According to TASK, O vacancy with 2 added H atoms near the amorphous HfO2/amorphous InGaZn4O7 interface (1.8 Å into the amorphous InGaZn4O7 from interface 1) (remark: one site in one model; the glass itself may hold the carrier; the passivant doesn't stay bonded at the defect; its depth differs with its charge; the same calculation in HSE06 missed its lab check) has a transition level above valence band of amorphous InGaZn4O7 (+4/+2) of 1.91 eV.
According to HISS, interstitial O atom in the vicinity of the a-Al2O3/a-InGaZn4O7 interface (2.5 Å into the amorphous InGaZn4O7 from interface 2, bonded to 3 In at charge 0, bonded to 3 In at charge -2) (remark: one site in one model; includes a wider rearrangement of the stack; the defect moves or rebonds away from this site; not converged with the cell's size; the same calculation in HSE06 missed its lab check) has a transition level above valence band of amorphous InGaZn4O7 (0/-2) of 2.40 eV.